Crystal; System; Method; Remark; Ni-Cl distance in the transition state (breaking bond) [Å]; Net Bader charge on the adsorbate in the transition state [e]; Zero-point correction to the forward barrier [eV]
reaction NiCl₂* → NiCl* + Cl* on Ni-terminated δ-Ni₂Si(100) (axes b < a < c) precovered with 7.6 CH₃ per nm²; 1.05 nm² surface supercell; rev-vdW-DF2; "the saddle has no imaginary mode on a rigid slab; the layer rearranges into a higher form than its reference, and a lower one may exist; the search may have missed a lower arrangement of the layer"; 2.73; -0.83; -0.01